When an O atom (neighbours Ga at 1.82 Å (which has 4 O), Ga at 1.88 Å (4 O), Zn at 1.96 Å (3 O); 2.97 Å from the defect) at an O vacancy (charge 0; the missing O was bonded to 1 In and 2 Zn; nearest metals Zn at 1.8 Å, In at 1.8 Å, Zn at 1.8 Å, In at 3.4 Å and In at 3.4 Å) in amorphous oxide with a metal composition of In:Ga:Zn = 1:3:2 is calculated with HSE06 ΔSCF on r2SCAN geometries (remark: not checked against measurements; a learned potential made the glass), the EB(O 1s) − ⟨EB(O 1s, defect-free film)⟩ is 0.22 eV. We ran RPBE on rescaled PBEsol geometries on the molybdenum impurity atom on the (111) facet of Ir in No. 225 (unreconstructed, with the B step (close-packed, with a triangular microfacet), on the vicinal (332) surface with terraces 12.5 Å wide, one Mo per 8.1 Å of step, with Mo attached to the step as an adatom) and found that its local magnetic moment on Mo is 0.0 μB. We ran ωB97M-V/SMD//B3LYP-D4 on the second transition state in the aqueous oxidation of the Si-C bond of Si(OH)F2-CH3 (a cluster model of a low-k organosilicate) by H2SO5 (3 further explicit waters, etchant at 1 mol/L, its parts already together, multistep oxidation; at this point: C-O forms, Si-C breaks, O-O breaks and 2 H transfers) (remark: probably too high, as this functional overestimates saddles with a long O-O bond) and found that its Wiberg bond index of the Si–C bond to the leaving group is 0.50, its charge of the central Si in Knizia's intrinsic atomic orbital scheme is 1.97 e and its IAO partial charge of the leaving carbon atom is -0.74 e. We ran r2SCAN + T-matrix and Boltzmann transport on Ni at an interstitial site (Ni_i) in zinc-blende InP (charge +1, 1 unpaired electron, no free-carrier scattering, 1e20 defects/cm³, 300 K, relaxation-time approximation) (remark: this method missed its lab check on dopants that give free carriers; the defect's scattering is probably a little low; leaves out scattering by the defect's spin or reorientation) and found that its ν at 50% cumulative κL is 1.1 THz and its mean free path below which phonons carry 50% of the heat is 420 nm. When the reaction Si-Si + H2S → Si-SH + H-Si of one molecule with one Si-Si bond in H12Si108 model of a-Si:H with 10% H (at one 2.39 Å bond picked for a low transition state, with the attacked Si bonded to 4 Si, and the leaving Si to 4 Si at angles of 94°, 120° and 124° to the bond, in the product) is calculated with r2SCAN+rVV10 (remark: a learned potential made the glass), the distance of the leaving Si from the Si under attack is 3.19 Å, the Si···S separation of the attacked centre and the guest molecule's S is 2.19 Å, the separation between the incoming molecule's S and the transferred H is 2.58 Å and the distance between the leaving-group silicon and the transferring hydrogen is 1.50 Å. We ran r2SCAN ΔSCF on r2SCAN+rVV10 geometries on a C atom (bonded to 3 H and N; one of 8 alike) of intact adsorbed Hf(NMe2)4 on amorphous InGaZnO4 surface at a coverage of 6.9 OH per nm² (coverage 0.86 per nm²) (remark: not checked against measurements; one small patch, and a learned potential made the glass; the surface is metastable, as it has a lower form) and found that its core-level C 1s binding-energy shift relative to C bonded to 3 H and N in gaseous Hf(NMe2)4, a mean over 8 such atoms is -0.49 eV, its initial state contribution to the C 1s XPS shift relative to C bonded to 3 H and N in Hf(NMe2)4 vapour, mean of 8 such atoms is 0.31 eV and its ΔEFS for C 1s relative to C bonded to 3 H and N in gaseous Hf(NMe2)4, mean of 8 such atoms is -0.80 eV. When a surface Ta atom (bonded to 5 N, and to S of the adsorbate; 0.6 Å below the adsorbate-free surface's top heavy atom) beside intact adsorbed MeSH on TaN(100) (cubic, clean, distorted) (coverage 0.65 per nm²) is calculated with r2SCAN+rVV10 (remark: the thin slab distorts; the surface is metastable, as it has a lower form), the shortest Ta–N bond length is 2.19 Å, the maximum bond distance r_max(Ta–N) is 2.29 Å and the distance from surface Ta to the bonded S atom of the adsorbate is 2.62 Å. When an adatom of Zr on free-standing monolayer h-BN is calculated with r2SCAN+rVV10 (remark: not checked against measurements), the binding energy of the free neutral atom to the sheet (positive if bound) is 1.02 eV.